Computed values

| compound | space group | system | functional | density of states within about 0.2 eV of the Fermi energy [states/eV per atom] |
|---|---|---|---|---|
| TiSi2 | - | (001) film, about 8 Å thick, with Zr for the outermost Ti | DFT (PBEsol) | 0.571 |
| Al<sub>4</sub>CuRu | P4/nmm | (1 0 0) face, d<sub>slab</sub> = 6.2 Å | DFT (PBE) | 0.521 |
| AgLi | - | (110)-cut slab, ca. 11 Å thick | PW91 | 0.306 |
| NiRu | P4/mmm | (1 0 1) face, d<sub>slab</sub> = 10.6 Å | DFT (PBE) | 1.525 |